| crystal | system | functional | remark | change in s-orbital occupation in the atomic sphere relative to the same atom in the defect-free structure |
|---|---|---|---|---|
| amorphous Ga-Zn-O with Ga:Zn = 1:1 | Ga atom (with a share of the trapped electrons; neighbours O at 1.86, 1.97 and 2.11 Å; nearest metal Zn at 2.59 Å; 1.55 Å from the defect) at an O vacancy (charge 0; the missing O was bonded to 2 Ga and 1 Zn; nearest metals Ga at 1.6 Å, Zn at 1.7 Å, Ga at 2.8 Å, Zn at 3.0 Å and Ga at 3.2 Å) | r²SCAN | a learned potential made the glass | 0.14 |
| amorphous In-Ga-Zn-O (In:Ga:Zn = 1:1:4) | Zn atom (with a share of the trapped electrons; neighbours O at 2.02, 2.04 and 2.08 Å; nearest metal Ga at 2.56 Å; 1.73 Å from the defect) at an O vacancy (charge 0; the missing O was bonded to 1 Ga and 2 Zn; nearest metals Ga at 1.5 Å, Zn at 1.7 Å, Zn at 2.2 Å, Zn at 3.1 Å and Zn at 3.2 Å) | r²SCAN | a learned potential made the glass | 0.05 |
| amorphous In-Ga-O with In:Ga = 2:1 | In atom (with a share of the trapped electrons; neighbours O at 2.07, 2.19, 2.39, 2.43 and 2.49 Å; nearest metal Ga at 2.71 Å; 2.65 Å from the defect) at interstitial H (charge -1; as a hydroxyl; nearest metals Ga at 2.3 Å, Ga at 2.4 Å, In at 2.6 Å, In at 2.8 Å and Ga at 3.0 Å) | r²SCAN | a learned potential made the glass; it may ionize in a larger cell; metals trap two of the electrons, and in HSE06 such forms are almost never as stable as charge +1; includes a lasting rearrangement of the glass | 0.12 |
| underdense amorphous InGaZnO4 of density 5.53 g/cm³ | Zn atom (with a share of the trapped electrons; neighbours O at 1.98 and 1.98 Å; H at 1.94 Å; nearest metal Ga at 2.49 Å; 1.23 Å from the defect) at an O vacancy holding one H (charge -1; as H on metal; the missing O was bonded to 1 Ga and 2 Zn; nearest metals Zn at 1.2 Å, Zn at 1.8 Å, Ga at 1.9 Å, Zn at 3.3 Å and Ga at 3.8 Å) | r²SCAN | a learned potential made the glass; it may ionize in a larger cell; metals trap two of the electrons, and in HSE06 such forms are almost never as stable as charge +1 | 0.07 |
| amorphous Ga2O3 | Ga atom (with a share of the trapped electrons; neighbours O at 1.89, 1.98 and 2.02 Å; nearest metal Ga at 2.52 Å; 1.69 Å from the defect) at an O vacancy (charge 0; the missing O was bonded to 3 Ga; nearest metals Ga at 1.4 Å, Ga at 1.7 Å, Ga at 2.3 Å, Ga at 3.3 Å and Ga at 3.4 Å) | r²SCAN | a learned potential made the glass; includes a lasting rearrangement of the glass | 0.14 |
| amorphous In-Ga-Zn-O (In:Ga:Zn = 3:2:1) | In atom (with a share of the trapped electrons; neighbours O at 2.15, 2.25 and 2.32 Å; nearest metal Ga at 2.67 Å; 3.34 Å from the defect) at interstitial H (charge -1; as a hydroxyl; nearest metals Ga at 2.4 Å, Ga at 2.5 Å, In at 2.6 Å, In at 2.9 Å and Ga at 3.3 Å) | r²SCAN | a learned potential made the glass; metals trap two of the electrons, and in HSE06 such forms are almost never as stable as charge +1 | 0.27 |
| amorphous In-Zn oxide (In:Zn = 1:3) | In atom (with a share of the trapped electrons; neighbours O at 2.14, 2.15, 2.26 and 2.42 Å; nearest metal In at 2.84 Å; 2.02 Å from the defect) at an O vacancy holding one H (charge -1; as H on metal; the missing O was bonded to 3 In and 1 Zn; nearest metals In at 1.6 Å, In at 2.0 Å, Zn at 2.3 Å, In at 2.7 Å and In at 3.6 Å) | r²SCAN | a learned potential made the glass; it may ionize in a larger cell; metals trap two of the electrons, and in HSE06 such forms are almost never as stable as charge +1 | 0.11 |
| amorphous In-Ga-Zn-O (In:Ga:Zn = 2:1:3) | In atom (with a share of the trapped electrons; neighbours O at 2.13, 2.19, 2.23 and 2.29 Å; nearest metal In at 3.00 Å; 3.57 Å from the defect) at interstitial H (charge -1; as a hydroxyl; nearest metals Zn at 2.3 Å, Zn at 2.4 Å, Ga at 2.7 Å, Zn at 2.9 Å and Ga at 3.0 Å) | r²SCAN | a learned potential made the glass; it may ionize in a larger cell; metals trap two of the electrons, and in HSE06 such forms are almost never as stable as charge +1 | 0.09 |
| amorphous In-Ga-O with In:Ga = 1:2 | In atom (with a share of the trapped electrons; neighbours O at 2.11, 2.23, 2.27 and 2.30 Å; nearest metal In at 2.82 Å; 4.13 Å from the defect) at interstitial H (charge -1; as a hydroxyl; nearest metals Ga at 2.5 Å, Ga at 2.6 Å, In at 2.7 Å, In at 3.2 Å and Ga at 3.2 Å) | r²SCAN | a learned potential made the glass; metals trap two of the electrons, and in HSE06 such forms are almost never as stable as charge +1 | 0.15 |
| amorphous In-Ga oxide (In:Ga = 1:5) | Ga atom (with a share of the trapped electrons; neighbours O at 1.96, 2.00 and 2.15 Å; nearest metal In at 2.96 Å; 3.25 Å from the defect) at an O vacancy holding one H (charge -1; as H on metal; the missing O was bonded to 3 Ga; nearest metals Ga at 2.0 Å, Ga at 2.2 Å, Ga at 2.2 Å, Ga at 3.4 Å and In at 3.5 Å) | r²SCAN | a learned potential made the glass; it may ionize in a larger cell; metals trap two of the electrons, and in HSE06 such forms are almost never as stable as charge +1 | 0.28 |